First-principles data

Crystal & Space group & Functional & Remark & Result \\
\hline
CdZn3O4 & R-3m & PET-OMat-S (machine-learned potential) & - & Hill shear modulus 51.13 GPa; E_VRH 137.8 GPa; elastic stiffness c11 224.5 GPa; elastic stiffness c12 122.0 GPa; elastic stiffness c13 104.1 GPa; elastic stiffness c33 246.7 GPa \\
CsVOCl4 & #5 & PET-OMAD-S (machine-learned potential) & - & Hill shear modulus 3.96 GPa; E_VRH 10.24 GPa; Poisson's ratio (Hill) 0.293; aggregate compressional wave velocity V_P 2.124 km s⁻¹; transverse elastic wave velocity in the polycrystal 1.148 km s⁻¹; θ_D from the mean sound velocity 127.2 K \\
Mg3SeO2 & #36 & PET-OMAD-S+D3(BJ) (machine-learned potential) & - & Hill shear modulus 47.67 GPa; E_VRH 121.9 GPa; largest normal-mode wavenumber at the simulation cell's Brillouin-zone center 566.9 cm-1; Poisson's ratio (Hill) 0.278; aggregate compressional wave velocity V_P 6.726 km s⁻¹; transverse elastic wave velocity in the polycrystal 3.727 km s⁻¹ \\
Ga4PAsSb2 & #156 & GGA-PBEsol & - & Hill shear modulus 34.18 GPa; E_VRH 86.30 GPa; elastic stiffness c11 108.0 GPa; elastic stiffness c12 42.58 GPa; elastic stiffness c13 27.16 GPa; elastic stiffness c33 135.4 GPa \\
K2Cd2SnTe4 & #12 & GGA-PBEsol & - & Hill shear modulus 11.06 GPa; E_VRH 28.25 GPa; Poisson's ratio (Hill) 0.277; aggregate compressional wave velocity V_P 2.654 km s⁻¹; transverse elastic wave velocity in the polycrystal 1.473 km s⁻¹ \\
Zn3S2Te & #119 & PET-OMat-S (machine-learned potential) & - & Hill shear modulus 26.62 GPa; E_VRH 69.07 GPa; elastic stiffness c11 104.7 GPa; elastic stiffness c12 22.31 GPa; elastic stiffness c13 44.67 GPa; elastic stiffness c33 78.46 GPa \\
SrLa2S2H4 & #139 & SevenNet-0 (machine-learned potential) & - & Hill shear modulus 33.58 GPa; E_VRH 85.86 GPa; elastic stiffness c11 116.2 GPa; elastic stiffness c12 42.16 GPa; elastic stiffness c13 44.78 GPa; elastic stiffness c33 89.45 GPa \\
Fe4AsP3Te4 & #1 & GGA-PBEsol & - & Hill shear modulus 110.7 GPa; E_VRH 262.6 GPa; largest normal-mode wavenumber at the simulation cell's Brillouin-zone center 429.8 cm-1; energy of mixing ΔE_mix (reference states: FePTe and FeAsTe, both in space group P21/c) 5.714 meV/atom; Poisson's ratio (Hill) 0.187; aggregate compressional wave velocity V_P 6.146 km s⁻¹ \\
Cs2K2OBr2 & #139 & SevenNet-l3i5 (machine-learned potential) & - & Hill shear modulus 3.71 GPa; E_VRH 10.08 GPa; elastic stiffness c11 27.04 GPa; elastic stiffness c12 10.31 GPa; elastic stiffness c13 4.55 GPa; elastic stiffness c33 18.56 GPa \\
Y2C3N6 & #12 & r²SCAN & - & Hill shear modulus 46.67 GPa; E_VRH 122.6 GPa; Poisson's ratio (Hill) 0.314; aggregate compressional wave velocity V_P 6.982 km s⁻¹; transverse elastic wave velocity in the polycrystal 3.637 km s⁻¹ \\
SnSi4C & Imm2 & HISS & - & Hill shear modulus 76.43 GPa; E_VRH 187.4 GPa; Poisson's ratio (Hill) 0.226; hardness (Vickers, empirical estimate) 11.54 GPa; aggregate compressional wave velocity V_P 7.643 km s⁻¹; transverse elastic wave velocity in the polycrystal 4.547 km s⁻¹ \\
KAuO2 & C2/m & SevenNet-0+D3(BJ) (machine-learned potential) & - & Hill shear modulus 17.22 GPa; E_VRH 45.98 GPa; Poisson's ratio (Hill) 0.335; aggregate compressional wave velocity V_P 3.269 km s⁻¹; transverse elastic wave velocity in the polycrystal 1.627 km s⁻¹; θ_D from the mean sound velocity 210.9 K \\
Cs2Mg2Si2O7 & #162 & GGA-PBEsol & - & Hill shear modulus 57.35 GPa; E_VRH 146.4 GPa; elastic stiffness c11 199.0 GPa; elastic stiffness c12 82.20 GPa; elastic stiffness c13 41.89 GPa \\
K4Pt2Se3S & #5 & GGA-PBEsol & - & Hill shear modulus 16.99 GPa; E_VRH 43.59 GPa; largest normal-mode wavenumber at the simulation cell's Brillouin-zone center 308.9 cm-1; energy of mixing ΔE_mix (reference states: K2PtSe2 and K2PtS2, both in space group Immm) 4.238 meV/atom; Poisson's ratio (Hill) 0.283; aggregate compressional wave velocity V_P 3.267 km s⁻¹ \\
SrInAlTe4 & #125 & PET-MAD-S 1.6 (machine-learned potential) & - & Hill shear modulus 14.61 GPa; E_VRH 36.71 GPa; elastic stiffness c11 38.84 GPa; elastic stiffness c12 18.94 GPa; elastic stiffness c13 13.31 GPa; elastic stiffness c33 59.01 GPa \\
RuGe & Pm-3m & PET-OMAD-S (machine-learned potential) & - & Hill shear modulus 85.26 GPa; E_VRH 226.3 GPa; elastic stiffness c11 379.9 GPa; elastic stiffness c12 137.6 GPa; elastic stiffness c44 67.18 GPa; largest normal-mode wavenumber at the simulation cell's Brillouin-zone center 242.3 cm-1 \\
VFeF6 & #148 & HSE06 & - & Hill shear modulus 36.55 GPa; E_VRH 73.08 GPa; elastic stiffness c11 67.23 GPa; elastic stiffness c12 -26.65 GPa; elastic stiffness c13 20.00 GPa; elastic stiffness c33 94.58 GPa \\
Nb4InC2Se & #187 & SevenNet-l3i5 (machine-learned potential) & - & Hill shear modulus 57.81 GPa; E_VRH 152.7 GPa; elastic stiffness c11 214.7 GPa; elastic stiffness c12 92.60 GPa; elastic stiffness c13 103.7 GPa; elastic stiffness c33 252.3 GPa \\
scandium orthoniobate & #216 & SevenNet-0+D3(BJ) (machine-learned potential) & - & Hill shear modulus 9.44 GPa; E_VRH 27.14 GPa; elastic stiffness c11 79.46 GPa; elastic stiffness c12 67.76 GPa; elastic stiffness c44 13.02 GPa; Poisson's ratio (Hill) 0.437 \\
HfPtZn2 & #216 & MACE-MPA-0 (machine-learned potential) & - & Hill shear modulus 28.76 GPa; E_VRH 80.97 GPa; elastic stiffness c11 156.7 GPa; elastic stiffness c12 140.3 GPa; elastic stiffness c44 61.90 GPa; Poisson's ratio (Hill) 0.407 \\
Pd7In & Fm-3m & PET-MAD-S 1.6 (machine-learned potential) & - & Hill shear modulus 42.26 GPa; E_VRH 116.3 GPa; elastic stiffness c11 187.3 GPa; elastic stiffness c12 140.6 GPa; elastic stiffness c44 62.83 GPa; Poisson's ratio (Hill) 0.376 \\
YScInGa & F-43m & MACE-MPA-0 (machine-learned potential) & - & Hill shear modulus 19.42 GPa; E_VRH 52.84 GPa; elastic stiffness c11 75.37 GPa; elastic stiffness c12 57.20 GPa; elastic stiffness c44 32.10 GPa; Poisson's ratio (Hill) 0.361 \\
ScIn2Al & #123 & PET-OMAD-S (machine-learned potential) & - & Hill shear modulus 35.37 GPa; E_VRH 90.61 GPa; elastic stiffness c11 114.8 GPa; elastic stiffness c12 44.19 GPa; elastic stiffness c13 47.53 GPa; elastic stiffness c33 112.6 GPa \\
MgLu3O & #47 & SevenNet-l3i5 (machine-learned potential) & doubtful: it relaxed to a cell whose proportions differ from the given one's by over 8% & Hill shear modulus 33.96 GPa; E_VRH 89.65 GPa; Poisson's ratio (Hill) 0.320; aggregate compressional wave velocity V_P 3.742 km s⁻¹; transverse elastic wave velocity in the polycrystal 1.924 km s⁻¹; θ_D from the mean sound velocity 234.5 K \\
AgSi2P3 & #44 & GGA-PBEsol & - & Hill shear modulus 41.11 GPa; E_VRH 107.8 GPa; Poisson's ratio (Hill) 0.311; aggregate compressional wave velocity V_P 6.341 km s⁻¹; transverse elastic wave velocity in the polycrystal 3.323 km s⁻¹; θ_D from the mean sound velocity 413.9 K \\
SrRh3Ga2 & #191 & GGA-PBEsol & - & Hill shear modulus 67.20 GPa; E_VRH 173.3 GPa; elastic stiffness c11 208.3 GPa; elastic stiffness c12 69.50 GPa; elastic stiffness c13 114.9 GPa; elastic stiffness c33 240.8 GPa \\
Ag2PbCl4 & #12 & PET-MAD-S 1.6 (machine-learned potential) & - & Hill shear modulus 6.51 GPa; E_VRH 17.91 GPa; Poisson's ratio (Hill) 0.374; aggregate compressional wave velocity V_P 2.590 km s⁻¹; transverse elastic wave velocity in the polycrystal 1.161 km s⁻¹; θ_D from the mean sound velocity 128.8 K \\
CsLi2Bi & #59 & SevenNet-0 (machine-learned potential) & - & Hill shear modulus 5.45 GPa; E_VRH 14.22 GPa; largest normal-mode wavenumber at the simulation cell's Brillouin-zone center 354.1 cm-1; Poisson's ratio (Hill) 0.304; aggregate compressional wave velocity V_P 2.096 km s⁻¹; transverse elastic wave velocity in the polycrystal 1.112 km s⁻¹ \\
PbSi6C7 & I-4m2 & GGA-PBEsol & - & Hill shear modulus 152.0 GPa; E_VRH 364.1 GPa; elastic stiffness c11 448.4 GPa; elastic stiffness c12 29.64 GPa; elastic stiffness c13 128.1 GPa \\
LiFeHf2O6 & R3 & GGA-PBEsol & - & Hill shear modulus 59.91 GPa; E_VRH 157.1 GPa; elastic stiffness c11 257.3 GPa; elastic stiffness c12 120.5 GPa; elastic stiffness c13 74.30 GPa; elastic stiffness c33 211.7 GPa \\
pentacopper silicide & #65 & SevenNet-0 (machine-learned potential) & - & Hill shear modulus 32.87 GPa; E_VRH 91.35 GPa; Poisson's ratio (Hill) 0.390; aggregate compressional wave velocity V_P 4.756 km s⁻¹; transverse elastic wave velocity in the polycrystal 2.023 km s⁻¹; θ_D from the mean sound velocity 298.1 K \\
CaMn2Sb2 & #11 & PET-OMat-S (machine-learned potential) & doubtful: it relaxed to a cell whose proportions differ from the given one's by over 8% & Hill shear modulus 23.75 GPa; E_VRH 59.98 GPa; Poisson's ratio (Hill) 0.263; aggregate compressional wave velocity V_P 3.587 km s⁻¹; transverse elastic wave velocity in the polycrystal 2.035 km s⁻¹; θ_D from the mean sound velocity 237.6 K \\